Simulation summary

Ni(CO) on Ni/Si-terminated NiSi(111) with 13.0 preadsorbed Si atoms per nm², slab area 1.16 × 10⁻¹⁴ cm² per cell by RPBE//rev-vdW-DF2 (remark: the same calculation in rev-vdW-DF2 missed its lab check on clean surfaces) => E_f (vs. Ni(s), CH4(g), H2O(g), H2(g)) 1.30 eV, change in adsorption energy relative to the clean surface (positive = weaker binding) 0.69 eV